Simulation summary

Task: estimate the r2SCAN meta-GGA result for trigonal RbCrVCl6 (rubidium chromium vanadium chloride) in P-31c (biaxial ε∥ = +1%, (0001) plane).
Answer: largest local magnetic moment (spin contribution) 3.122 Bohr magnetons, ΔE vs. the undeformed cell 0.846 meV atom⁻¹ and average in-plane stress (σxx + σyy)/2 (tensile > 0) 0.542 GPa

Task: estimate the DFT (PBEsol) result for UIn in P4/mmm (remark: doubtful).
Answer: largest local magnetic moment (spin contribution) 1.424 Bohr magnetons

Task: estimate the HSE06+D3(BJ) result for ZrTiVS6 in Cm.
Answer: largest local magnetic moment (spin contribution) 1.036 Bohr magnetons

Task: estimate the r2SCAN meta-GGA result for trigonal NpH3 (neptunium hydride) in P-3m1 (biaxial ε∥ = +2.4%, (0001) plane) (remark: doubtful: the result may have an error that comes from the set-up or the analysis).
Answer: largest local magnetic moment (spin contribution) 3.014 Bohr magnetons